r2SCAN+rVV10 predicts that a film of cubic NbC(100) on cubic KCl(100) (remark: this method failed a lab check: work of separation) has a work of separation of 0.418 J/m².

r2SCAN+rVV10 gives a film of tetragonal RuO2(110) on orthorhombic NiSi(111) a work of separation of 2.51 J/m², a shortest distance across of 1.64 Å and a contact potential of 0.663 eV.

r2SCAN+rVV10 predicts that a film of monoclinic NiPS3(001) on hexagonal K3P(10-10) has a work of separation of 0.472 J/m², a shortest distance across of 3.08 Å and an interface dipole of 2.77 eV.

r2SCAN+rVV10 predicts that F-43m GaP(100) on P21/c ZnAs2(100) has a work of separation of 1.25 J/m², a shortest distance across of 2.30 Å and an interface dipole of 1.24 eV.